Computed values

At the r²SCAN linear response level, Li3FeN2 (space group Ia-3) (transition: Néel) shows a mean-field Néel temperature T_N from linear-response theory of 2137 K and a Curie-Weiss temperature from linear response of -1861 K.
According to r²SCAN linear response, Ca6Pd5RhF24 (space group P-1) (transition: Néel) has a mean-field Néel temperature T_N from linear-response theory of 383 K, a Curie-Weiss temperature from linear response of -370 K, a magnon bandwidth from linear-response theory of 396 meV and a magnon velocity from linear response of 338.0 km s⁻¹.
According to r²SCAN linear response, GeTcO4 (space group C2/m) (transition: Néel) has a mean-field Néel temperature T_N from linear-response theory of 717 K and a Curie-Weiss temperature from linear response of -797 K.
At the r²SCAN linear response level, copper iron sulfide (CuFeS2) (space group I-42d) (transition: Néel) shows a mean-field Néel temperature T_N from linear-response theory of 1132 K, a Curie-Weiss temperature from linear response of -1134 K, a magnon bandwidth from linear-response theory of 150 meV and a magnon velocity from linear response of 60.0 km s⁻¹.
According to r²SCAN+U linear response, NiFe2F8 (space group C2) (transition: Néel) has a mean-field Néel temperature T_N from linear-response theory of 450 K.
In experiments on NaNiF3 (Pnma), the Curie-Weiss temperature is -280 K (orthorhombic). According to r²SCAN linear response, NaNiF3 (space group Pnma) (transition: Néel) has a mean-field Néel temperature T_N from linear-response theory of 257 K, a Curie-Weiss temperature from linear response of -257 K, a magnon bandwidth from linear-response theory of 70 meV and a magnon velocity from linear response of 23.9 km s⁻¹.
At the r²SCAN+U linear response level, K2Fe2TiO6 (space group C222_1) (transition: Néel) shows a mean-field Néel temperature T_N from linear-response theory of 1164 K, a Curie-Weiss temperature from linear response of -1134 K, a magnon bandwidth from linear-response theory of 128 meV and a magnon velocity from linear response of 45.0 km s⁻¹.